Computed values

[r²SCAN] BaPaO3 [Pm-3m]: O 2p orbital occupancy per atom = 4.8, centre of gravity of the occupied O 2p states with respect to the top of the valence band = -5.70 eV
[r²SCAN] V3CSb [Cmcm]: Sb 5p orbital occupancy per atom = 3.6, centroid of the occupied Sb 5p PDOS (EF = 0) = -4.36 eV
[r²SCAN+rVV10] Tl2PbGeBr6 [P21/c]: Ge 4s orbital occupancy per atom = 1.9, centre of gravity of the occupied Ge 4s states with respect to the top of the valence band = -6.64 eV, Ge 4p orbital occupancy per atom = 1.6, Br 4p orbital occupancy per atom = 5.3, centre of gravity of the occupied Br 4p states with respect to the top of the valence band = -2.57 eV
[r²SCAN] Y2Ru3IrGe4 [P-4m2]: Y 4d orbital occupancy per atom = 1.9, centroid of the occupied Y 4d PDOS (EF = 0) = -2.71 eV, Ru 4d orbital occupancy per atom = 7.5, centroid of the occupied Ru 4d PDOS (EF = 0) = -2.32 eV, Ir 5d orbital occupancy per atom = 8.1, centroid of the occupied Ir 5d PDOS (EF = 0) = -3.23 eV
[r²SCAN] LaNb2N3 [Immm]: La 5d orbital occupancy per atom = 1.6, centroid of the occupied La 5d PDOS (EF = 0) = -3.56 eV, La 4f orbital occupancy per atom = 0.3, centroid of the occupied La 4f PDOS (EF = 0) = -2.53 eV, Nb 4d orbital occupancy per atom = 3.4, centroid of the occupied Nb 4d PDOS (EF = 0) = -3.88 eV
[r²SCAN] Pr2Rh3Ge5 [Ibam]: Pr 5d orbital occupancy per atom = 2.3, centroid of the occupied Pr 5d PDOS (EF = 0) = -2.65 eV, Rh 4d orbital occupancy per atom = 8.4, centroid of the occupied Rh 4d PDOS (EF = 0) = -2.84 eV, Ge 4s orbital occupancy per atom = 1.4, centroid of the occupied Ge 4s PDOS (EF = 0) = -8.98 eV
[r²SCAN] Na2NpSnS4 [P2/m]: Np 6d orbital occupancy per atom = 2.3, Np 5f orbital occupancy per atom = 3.9, centre of gravity of the occupied Np 5f states with respect to the top of the valence band = -1.45 eV, Sn 5s orbital occupancy per atom = 1.9, centre of gravity of the occupied Sn 5s states with respect to the top of the valence band = -5.15 eV, Sn 5p orbital occupancy per atom = 1.6
[r²SCAN] Nb4V2C3P3 [C2/c]: Nb 4d orbital occupancy per atom = 4.1, V 3d orbital occupancy per atom = 3.9, centroid of the occupied V 3d PDOS (EF = 0) = -2.94 eV, C 2p orbital occupancy per atom = 3.2, centroid of the occupied C 2p PDOS (EF = 0) = -4.68 eV, P 3p orbital occupancy per atom = 3.6
[r²SCAN] MgGeO3 [Pmma]: Ge 4s orbital occupancy per atom = 0.5, centre of gravity of the occupied Ge 4s states with respect to the top of the valence band = -7.61 eV, Ge 4p orbital occupancy per atom = 1.0, centre of gravity of the occupied Ge 4p states with respect to the top of the valence band = -4.57 eV, O 2p orbital occupancy per atom = 5.2, centre of gravity of the occupied O 2p states with respect to the top of the valence band = -2.81 eV
[r²SCAN] LaZnAl11O19 [P63mc]: Al 3p orbital occupancy per atom = 0.7, centre of gravity of the occupied Al 3p states with respect to the top of the valence band = -3.78 eV, O 2p orbital occupancy per atom = 5.2, centre of gravity of the occupied O 2p states with respect to the top of the valence band = -2.62 eV
[r²SCAN] CaRu2AsP [I4mm]: Ru 4d orbital occupancy per atom = 7.5, centroid of the occupied Ru 4d PDOS (EF = 0) = -2.89 eV, As 4s orbital occupancy per atom = 1.6, centroid of the occupied As 4s PDOS (EF = 0) = -12.25 eV, As 4p orbital occupancy per atom = 3.6, centroid of the occupied As 4p PDOS (EF = 0) = -4.73 eV
[r²SCAN] Ti2Ru3Ge [Cmmm]: Ge 4p orbital occupancy per atom = 2.8, centroid of the occupied Ge 4p PDOS (EF = 0) = -4.74 eV
[r²SCAN+rVV10] MgHgSe2 [Pna21]: Hg 5d orbital occupancy per atom = 10, centre of gravity of the occupied Hg 5d states with respect to the top of the valence band = -6.08 eV, Se 4p orbital occupancy per atom = 5.2, centre of gravity of the occupied Se 4p states with respect to the top of the valence band = -1.88 eV
[r²SCAN] LaMn2P2 [I4/mmm]: La 5d orbital occupancy per atom = 2.2, La 4f orbital occupancy per atom = 0.2, centroid of the occupied La 4f PDOS (EF = 0) = -2.38 eV, Mn 3d orbital occupancy per atom = 5.6, centroid of the occupied Mn 3d PDOS (EF = 0) = -3.44 eV, P 3p orbital occupancy per atom = 4.0
[r²SCAN+rVV10] Ca2Al(OH)6Br·2H2O [P-1]: Br 4p orbital occupancy per atom = 5.6, centre of gravity of the occupied Br 4p states with respect to the top of the valence band = -0.51 eV
[r²SCAN] CaYPt2 [P4/mmm]: Y 4d orbital occupancy per atom = 2.1, centroid of the occupied Y 4d PDOS (EF = 0) = -3.20 eV, Pt 5d orbital occupancy per atom = 9.2, centroid of the occupied Pt 5d PDOS (EF = 0) = -3.19 eV
[r²SCAN+rVV10] C34H18O20Sr5 [P-1]: H 1s orbital occupancy per atom = 0.7, centre of gravity of the occupied H 1s states with respect to the top of the valence band = -5.25 eV, C 2p orbital occupancy per atom = 2.6, centre of gravity of the occupied C 2p states with respect to the top of the valence band = -4.49 eV, O 2p orbital occupancy per atom = 4.8, centre of gravity of the occupied O 2p states with respect to the top of the valence band = -2.75 eV
[r²SCAN] NaInCl2F2 [P2/c]: In 5s orbital occupancy per atom = 0.7, centre of gravity of the occupied In 5s states with respect to the top of the valence band = -5.11 eV, In 5p orbital occupancy per atom = 0.7, centre of gravity of the occupied In 5p states with respect to the top of the valence band = -2.80 eV, Cl 3p orbital occupancy per atom = 5.4, centre of gravity of the occupied Cl 3p states with respect to the top of the valence band = -1.39 eV
[r²SCAN+U] tetragonal RbCrF3 perovskite: Rb 4p orbital occupancy per atom = 6.0, centre of gravity of the occupied Rb 4p states with respect to the top of the valence band = -11.36 eV, Cr 3d orbital occupancy per atom = 4.3, centre of gravity of the occupied Cr 3d states with respect to the top of the valence band = -1.81 eV, F 2p orbital occupancy per atom = 5.7, centre of gravity of the occupied F 2p states with respect to the top of the valence band = -5.94 eV
[r²SCAN] Ba3Ag2Si2 [C2/m]: Ba 5p orbital occupancy per atom = 6.0, centroid of the occupied Ba 5p PDOS (EF = 0) = -13.94 eV, Ag 4d orbital occupancy per atom = 9.9, centroid of the occupied Ag 4d PDOS (EF = 0) = -4.90 eV, Si 3p orbital occupancy per atom = 3.7, centroid of the occupied Si 3p PDOS (EF = 0) = -1.72 eV
[r²SCAN] K2TeO4 [Fddd]: K 3p orbital occupancy per atom = 6.0, centre of gravity of the occupied K 3p states with respect to the top of the valence band = -10.67 eV, Te 5s orbital occupancy per atom = 0.7, centre of gravity of the occupied Te 5s states with respect to the top of the valence band = -7.43 eV, Te 5p orbital occupancy per atom = 1.4, centre of gravity of the occupied Te 5p states with respect to the top of the valence band = -3.49 eV
[r²SCAN] Ni3Al9Si [P63/mmc]: Ni 3d orbital occupancy per atom = 8.9, centroid of the occupied Ni 3d PDOS (EF = 0) = -3.02 eV, Al 3p orbital occupancy per atom = 2.2, centroid of the occupied Al 3p PDOS (EF = 0) = -4.89 eV, Si 3p orbital occupancy per atom = 3.0, centroid of the occupied Si 3p PDOS (EF = 0) = -5.27 eV
[r²SCAN] Sc2MgIr5B2 [P4/mbm]: Sc 3d orbital occupancy per atom = 1.8, centroid of the occupied Sc 3d PDOS (EF = 0) = -2.75 eV, Ir 5d orbital occupancy per atom = 8.0, centroid of the occupied Ir 5d PDOS (EF = 0) = -3.24 eV, B 2p orbital occupancy per atom = 2.6, centroid of the occupied B 2p PDOS (EF = 0) = -5.17 eV
[r²SCAN+rVV10] CsKCdI4 [P21/m]: I 5p orbital occupancy per atom = 5.6, centre of gravity of the occupied I 5p states with respect to the top of the valence band = -1.13 eV
[r²SCAN+U+rVV10] Cs3Ag2NiCl9 [P-3m1]: Cs 5p orbital occupancy per atom = 6.0, centroid of the occupied Cs 5p PDOS (EF = 0) = -6.42 eV, Ag 4d orbital occupancy per atom = 9.6, centroid of the occupied Ag 4d PDOS (EF = 0) = -3.38 eV, Ni 3d orbital occupancy per atom = 8.3, centroid of the occupied Ni 3d PDOS (EF = 0) = -3.76 eV
[r²SCAN] Pd3Te [Fm-3m]: Pd 4d orbital occupancy per atom = 9.4, centroid of the occupied Pd 4d PDOS (EF = 0) = -2.66 eV, Te 5s orbital occupancy per atom = 1.8, centroid of the occupied Te 5s PDOS (EF = 0) = -12.23 eV, Te 5p orbital occupancy per atom = 3.9, centroid of the occupied Te 5p PDOS (EF = 0) = -5.02 eV
[r²SCAN] LaCuSiN [P4/nmm]: Si 3p orbital occupancy per atom = 2.6, centroid of the occupied Si 3p PDOS (EF = 0) = -3.74 eV, N 2p orbital occupancy per atom = 4.1, centroid of the occupied N 2p PDOS (EF = 0) = -3.76 eV
[r²SCAN+U] CuCr2PuO8 [Cmmm]: Pu 5f orbital occupancy per atom = 4.7, centroid of the occupied Pu 5f PDOS (EF = 0) = -2.38 eV, O 2p orbital occupancy per atom = 4.7, centroid of the occupied O 2p PDOS (EF = 0) = -3.71 eV
[r²SCAN] ScRuRhGa [Pmmm]: Sc 3d orbital occupancy per atom = 1.8, centroid of the occupied Sc 3d PDOS (EF = 0) = -2.51 eV, Ru 4d orbital occupancy per atom = 7.5, centroid of the occupied Ru 4d PDOS (EF = 0) = -1.86 eV, Rh 4d orbital occupancy per atom = 8.4, centroid of the occupied Rh 4d PDOS (EF = 0) = -2.52 eV
[r²SCAN] Zr2Ni6Cu [C2/m]: Zr 4d orbital occupancy per atom = 3.2, centroid of the occupied Zr 4d PDOS (EF = 0) = -2.69 eV, Ni 3d orbital occupancy per atom = 8.9, centroid of the occupied Ni 3d PDOS (EF = 0) = -1.92 eV, Cu 3d orbital occupancy per atom = 9.7, centroid of the occupied Cu 3d PDOS (EF = 0) = -3.62 eV
[r²SCAN] BaAu(SeO3)2 [C2/c]: Ba 5p orbital occupancy per atom = 6.0, centre of gravity of the occupied Ba 5p states with respect to the top of the valence band = -11.74 eV, Au 5d orbital occupancy per atom = 9.2, centre of gravity of the occupied Au 5d states with respect to the top of the valence band = -3.58 eV, Se 4p orbital occupancy per atom = 2.1, centre of gravity of the occupied Se 4p states with respect to the top of the valence band = -5.99 eV
[r²SCAN] Cs3U2O6(AsO4) [C2/c]: Cs 5p orbital occupancy per atom = 5.9, centre of gravity of the occupied Cs 5p states with respect to the top of the valence band = -6.76 eV, U 6d orbital occupancy per atom = 1.7, centre of gravity of the occupied U 6d states with respect to the top of the valence band = -3.03 eV, U 5f orbital occupancy per atom = 2.5, centre of gravity of the occupied U 5f states with respect to the top of the valence band = -1.58 eV